{"compound": "bare NiSi(010), in the setting Pnma, whose b is the shortest axis", "system": "surface Si atom (bonded to 3 Ni, and to 2 O of the adsorbate; 0.3 Å above the adsorbate-free surface's top heavy atom) beside reacted O3 (split into O (on Si) and 2 × O (on Ni and Si)), coverage 0.89 per nm²", "method": "RPBE ΔSCF on r2SCAN+rVV10 geometries", "remark": "its lab check passed, but had no case like this; the thin slab distorts; the surface is metastable, as it has a lower form; other products may be lower", "silicon 2p3/2 electron binding energy below the Fermi level after calibration against a single experimental peak [eV]": 100.77, "Si 2p3/2 core-level shift with respect to the substrate line [eV]": 1.09}
{"compound": "amorphous InGaZnO4", "system": "In atom (bonded to 5 O; 3.91 Å from the defect) at interstitial H (charge -1; as a hydroxyl; nearest metals Zn at 2.2 Å, Ga at 2.2 Å, Ga at 2.6 Å, Zn at 2.8 Å and In at 3.1 Å)", "method": "DFT (r2SCAN)", "remark": "not checked against measurements; a learned potential made the glass; metals trap two of the electrons, and in HSE06 such forms are almost never as stable as charge +1; includes a lasting rearrangement of the glass; without the cell's charged background, about 0.2 eV higher per unit of positive charge; with the core hole its sign may differ", "initial-state ΔBE(In 1s) vs. the In mean in the defect-free film [eV]": 0.29, "In 1s binding energy shift in the initial-state approximation, relative to the same atom without the defect [eV]": -0.10}
{"compound": "bare Pt(111)", "system": "reaction [C4H9S]* + Ru(tmm)(CO)3 → [C4H9S]Ru(tmm)(CO)2* + CO (Ru(tmm)(CO)3 = tricarbonyl(trimethylenemethane)ruthenium) at a full inhibitor layer of butanethiol (bound by BuSH → C4H9S* + ½ H2; 5.4 per nm²), less one molecule per cell,, 1.67 nm² cell", "method": "r2SCAN+rVV10", "remark": "not checked against measurements; from a constrained structure, not a true saddle; the true top may be higher", "E_TS − E(separated reactants) [eV]": 2.11, "activation barrier from the adsorbed state [eV]": 2.68}
{"compound": "clean, dimerized Si0.5Ge0.5(100) with p(2x2) dimer buckling", "system": "surface Ge atom (bonded to 3 Si, and to C of the adsorbate; 0.5 Å below the adsorbate-free surface's top heavy atom) beside intact adsorbed hexafluoroacetylacetone (enol), surface concentration Γ = 0.82 nm⁻²", "method": "r2SCAN ΔSCF on r2SCAN+rVV10 geometries", "remark": "its lab check passed, but had no case like this; one random arrangement of the alloy; a 3p hole stands in for the 3d one", "Ge 3d5/2 XPS binding energy referred to the vacuum level of the surface before adsorption and calibrated to a single measured peak [eV]": 34.17, "Ge 3d5/2 core-level shift with respect to the substrate line [eV]": 0.25, "Ge 3d5/2 core-level shift excluding final-state screening, relative to the same line of the substrate [eV]": 0.09, "final-state contribution to the Ge 3d5/2 core-level shift relative to the substrate peak [eV]": 0.16}
{"compound": "4H-SiC", "space_group": "P63mc", "system": "interstitial C, 4H polytype, charge -1, spin 1/2, about Cs symmetry, nucleus: Si with 4 C at 1.78 to 1.90 Å, 2.53 Å from the atom with the most spin, mean of 2 alike", "method": "hybrid DFT (HSE06)", "local spin population from Voronoi analysis [electrons]": 0.035, "s-projected spin magnetization within the atom's PAW sphere [electrons]": 0.011, "p-orbital spin population in the atom's PAW sphere [electrons]": 0.018, "d-orbital spin population in the atom's PAW sphere [electrons]": 0.007}
{"compound": "CH3O* dissociation to HCHO* + H* on the NiAl(110) surface exposing both Al and Ni", "method": "harmonic transition-state theory on rev-vdW-DF2", "remark": "this method missed its lab check on barriers", "log10(k_f/s⁻¹) at 200 °C": 0.5, "log10(k_f/s⁻¹) at 300 °C": 2.5, "log10(k_f/s⁻¹) at 400 °C": 4.0, "300 °C reverse rate constant per site at unit coverages, log10(k/s⁻¹)": 7.5}
{"compound": "amorphous multicomponent oxide with In, Ga and Zn cations in a mole ratio of 2:1:2", "system": "Zn atom (bonded to 4 O; to 5 O without the defect; 2.87 Å from the defect) at interstitial H (charge +1; as a hydroxyl; nearest metals Ga at 2.3 Å, Zn at 2.5 Å, In at 2.5 Å, Ga at 2.6 Å and Zn at 2.9 Å)", "method": "DFT (r2SCAN)", "remark": "such values missed their lab check; a learned potential made the glass", "nuclear quadrupole coupling constant C_Q of ⁶⁷Zn [MHz]": 21.3, "EFG tensor asymmetry": 0.30}
{"compound": "amorphous oxide of In and Zn in the atomic ratio 1:3", "system": "Zn atom (bonded to 4 O at 1.88 to 2.12 Å), pristine, quenched model 3", "method": "HSE06 on r2SCAN geometries", "remark": "such values missed their lab check; a learned potential made the glass", "nuclear quadrupole coupling constant C_Q of ⁶⁷Zn [MHz]": 35.6}
{"compound": "tantalum-doped, titanium-deficient rutile TiO2 (4 Ta_Ti and 1 Ti vacancy per 16-formula-unit supercell)", "system": "lowest-energy config. found, stress = 0, SG F222, ideal rutile axes, a ≤ b", "method": "r2SCAN+rVV10", "remark": "this method missed its lab check; the rutile cell can't hold a distortion that may lower it; functionals disagree on whether it's polar; undoped rutile TiO2 comes out much too soft", "wavenumber of the soft transverse optical phonon polarised along a [cm⁻¹]": 22, "soft-mode wavenumber along b [cm⁻¹]": 22, "soft TO mode frequency for E ∥ c [cm⁻¹]": 71, "soft-mode fraction of the ionic dielectric constant along a": 0.85, "soft-mode fraction of the ionic dielectric constant along b": 0.85, "fractional soft-mode contribution to ε_ion along c": 0.13}
{"compound": "free-standing (001) slab of polar orthorhombic (Pca21) HfO2 with 6 cation layers", "system": "polar axis: c, biaxial strain: -3%, adsorbates per 25 Å² cell: 1 OH⁻ (positive face) + 1 H⁺ (negative face)", "method": "one-shot HSE06 on r2SCAN+rVV10 orbitals and geometries", "remark": "not checked against measurements; sensitive to the arrangement of H; the k-mesh can miss a band edge", "bulk-referenced electron affinity (positive polarization face) [eV]": 1.37, "electron affinity of the P− face measured from the bulk E_C [eV]": 1.95}
{"compound": "dysprosium-doped Hf0.5Zr0.5O2, antipolar orthorhombic phase (Pbca), 12.5% of cation sites doped, 3.12% of oxygen sites vacant as compensation", "system": "fully relaxed Hf14Zr14Dy4O62 supercell, one special quasi-random structure", "method": "DFT (LDA)", "remark": "not checked against measurements", "energy difference from the polar Pca2_1 phase, E − E(Pca2_1) [meV per formula unit]": 0.1}
{"compound": "Kr–Sb pair (neutral atoms, isolated)", "system": "lowest state found, referenced to the free atoms", "method": "scalar-relativistic CCSD(T)", "remark": "not checked against measurements", "interatomic potential energy U(r) at r = 1.5 Å [eV]": 36.06, "interatomic potential energy U(r) at r = 1.6 Å [eV]": 25.34, "interatomic potential energy U(r) at r = 1.8 Å [eV]": 12.71, "interatomic potential energy U(r) at r = 2 Å [eV]": 6.671, "interatomic potential energy U(r) at r = 2.2 Å [eV]": 3.805, "interatomic potential energy U(r) at r = 2.4 Å [eV]": 2.468}
{"compound": "OH_Se substitutional complex in monolayer 1T-HfSe2 without substrate", "method": "hybrid DFT (HSE06)", "remark": "depends on the cell's size; a lower bound, as the guest's own compounds aren't counted; not checked against measurements", "neutral-defect formation energy (hafnium-rich, O from gaseous O2, H from gaseous H2) [eV]": -3.85, "neutral-defect formation energy (selenium-rich, O from gaseous O2, H from gaseous H2) [eV]": -1.53}
{"compound": "the aqueous cleavage of the In-Sb bond of InCl2(H2O)-SbH2 (a cluster model of InSb) by HF", "system": "3 further explicit waters, etchant at 1 mol/L, a path on which the metal first binds the new group", "method": "r2SCAN-D4/SMD//B3LYP-D4", "remark": "this method missed its lab check; the vibrations don't confirm a saddle; includes the metal's uptake of water; the metal may hold too few waters", "Gibbs free energy change from the isolated reactants to transition state 3 (indium–antimony bond scission) at 25 °C [kJ/mol]": 52.5}
{"compound": "monoclinic ordered Sc0.125Al0.875N", "space_group": "Cm", "system": "Ge_Al, ordered alloy, Wyckoff position 2a, coordinated by 4 N at an average distance of 1.91 Å", "method": "hybrid DFT (HSE06)", "nearest-neighbour distance d_NN of Ge (neighbour: N), charge +1 [Å]": 1.85, "off-centre displacement of the Ge atom at charge +1 [Å]": 0.00, "nearest-neighbour distance d_NN of Ge (neighbour: N), charge -1 [Å]": 1.97, "off-centre displacement of the Ge atom at charge -1 [Å]": 0.24, "nearest-neighbour distance d_NN of Ge (neighbour: N), charge -3 [Å]": 2.12, "off-centre displacement of the Ge atom at charge -3 [Å]": 0.47}
{"compound": "amorphous multicomponent oxide with In, Ga and Zn cations in a mole ratio of 3:1:2", "system": "O atom (bonded to 2 In and 2 Zn; 2.68 Å from the defect) at an O vacancy holding one H (charge -1; as H on metal; the missing O was bonded to 3 In and 1 Zn; nearest metals In at 1.7 Å, In at 2.1 Å, In at 2.5 Å, In at 2.7 Å and Zn at 3.7 Å)", "method": "DFT (r2SCAN)", "remark": "such values missed their lab check; a learned potential made the glass; it may ionize in a larger cell; metals trap two of the electrons, and in HSE06 such forms are almost never as stable as charge +1", "¹⁷O quadrupole coupling C_Q (eQV_zz/h) [MHz]": -3.09, "EFG tensor asymmetry": 0.67}
{"compound": "hydroxylated m-ZrO2(-111), bridging OH coverage 4.5 nm⁻²", "system": "reaction Ru(tmm)(CO)3 → Ru(tmm)(CO)2* + CO (Ru(tmm)(CO)3 = tricarbonyl(trimethylenemethane)ruthenium) at a full inhibitor layer of acetylacetone (enol) (bound by Hacac + OH* → C5H7O2* + H2O; 3.0 per nm²), less one molecule per cell,, 1.33 nm² surface unit cell, gas-phase pressure of 10 Pa", "method": "transition-state theory on HSE06-D3(BJ)//r2SCAN+rVV10", "remark": "not checked against measurements; a spectator ligand has slipped on or left its metal; the reference layer relaxed to a lower form; with estimated vibrations", "E_a(from adsorbed state, 250 °C) in the Arrhenius rate law [eV]": 2.02, "log10 of the first-order rate constant for reaction of the adsorbed species, in s⁻¹, at 250 °C": -6.6, "log10 k_r (reverse reaction, k_r in s⁻¹) at 250 °C": 9.2, "log10 γ (γ = reaction probability per collision) at 250 °C": -18.8}
{"compound": "elementary step NH2NH* + * → NHNH* + H* on Ru(0001)", "method": "harmonic transition-state theory on r2SCAN+rVV10//rev-vdW-DF2", "remark": "the same calculation in rev-vdW-DF2 missed its lab check on barriers", "log10(k_f/s⁻¹) at 200 °C": 1.8, "log10(k_f/s⁻¹) at 300 °C": 3.9, "log10(k_f/s⁻¹) at 400 °C": 5.4, "300 °C reverse rate constant per site at unit coverages, log10(k/s⁻¹)": 1.6}
{"compound": "Na–Ag pair (neutral atoms, isolated)", "system": "lowest-energy state found, ratio of the interatomic potential to the unscreened nuclear repulsion", "method": "scalar-relativistic r2SCAN", "remark": "not checked against measurements", "φ(r = 1.8 Å)": 0.000403, "φ(r = 2 Å)": -4.37e-05, "φ(r = 2.2 Å)": -0.000303}
{"compound": "Ir(111)-(2×2)-O (θ = 1/4, fcc sites)", "system": "surface Ir atom (bonded to O and 9 Ir, and to C of the adsorbate; 1.0 Å below the adsorbate-free surface's top heavy atom) beside intact adsorbed COS, surface concentration Γ = 0.98 nm⁻²", "method": "r2SCAN+rVV10", "remark": "at best metastable, as a reacted form is lower", "length of the Ir–O bond [Å]": 2.07, "shortest Ir–Ir bond [Å]": 2.60, "maximum Ir–Ir bond length [Å]": 2.92, "Ir(surface)-C(adsorbate) bond distance [Å]": 2.11}
{"compound": "SiO2 on pseudomorphic Si0.75Ge0.25(110) with the in-plane lattice constant of Si", "system": "Si dangling bond (backed by three Si, a centre of the Pb family) with added H near the interface, 1.0 Å from interface 1 on the Si0.75Ge0.25 side", "method": "hybrid DFT (HSE06)", "remark": "one site in one model; a lower structure may be missing; this method missed its lab check", "binding energy (positive if bound) relative to interstitial H 9.5 Å into the Si0.75Ge0.25 (Fermi level at the VBM of Si0.75Ge0.25) [eV]": 2.27, "binding energy (positive if bound) relative to interstitial H 9.5 Å into the Si0.75Ge0.25 (Fermi level at mid-gap of Si0.75Ge0.25) [eV]": 2.72, "binding energy (positive if bound) relative to interstitial H 9.5 Å into the Si0.75Ge0.25 (Fermi level at the CBM of Si0.75Ge0.25) [eV]": 2.08}
{"compound": "OH-covered a-SiO2 with 4.1 OH nm⁻²", "system": "reaction O-H* + SiH3(NiPr2) → O-SiH3* + HNiPr2 (first ligand exchange), lateral cell area of 1.45 nm²", "method": "r2SCAN+rVV10", "remark": "one patch of a glass that a learned potential made; the reference surface relaxed to a lower form", "new Si-O bond length in the product [Å]": 1.66}
{"compound": "displacement of one H2O from [Mn(H2O)6]²⁺(aq) by C3H3N2⁻(aq) to form [Mn(C3H4N2)(OH)(H2O)4]⁺(aq)", "system": "ligand, in any protonation state: pyrazole", "method": "r2SCAN-D4/SMD//B3LYP-D4 with no outer waters", "remark": "the same calculation in ωB97M-V/SMD missed its lab check; the method's mean absolute error on like measurements is 8.8 log units", "log10 of the stability constant at 25 °C": 11.8}
{"compound": "polar orthorhombic (Pca21) ZrO2 with Ga on 3.12% of the cation sites and F on 1.56% of the anion sites", "system": "stress-free, one quasi-random Zr31GaO63F cell", "method": "hybrid DFT (HSE06)", "remark": "not checked against measurements", "average high-frequency dielectric constant ε_∞": 4.63}